| Crystal | Space group | Case | Functional | Result |
|---|---|---|---|---|
| Mg$_2$AgGaSeS$_3$ | Cm | - | SevenNet-l3i5 (machine-learned potential) | ΔE$_f$ -0.93 eV atom⁻¹ |
| Hf$_2$TiC$_3$ | P$\bar{3}$m1 | neutral antisite hafnium on the titanium sublattice, 48-atom cell | DFT (r2SCAN) | average displacement of first-nearest-neighbor atoms away from the defect site 0.046 Å; largest atomic shift in the host crystal 0.051 Å |
| RuCoNi | C2/m | (100) face, 5.2 Å film | MACE-MPA-0 (machine-learned potential) | surface energy 2.48 J m-2 |
| IrRhNi$_2$Al$_4$ | R$\bar{3}$m | (11$\bar{2}$0) face, 4.2 Å film | r2SCAN+rVV10 | N(E) within ~0.2 eV of E$_F$ 0.560 states/eV per atom |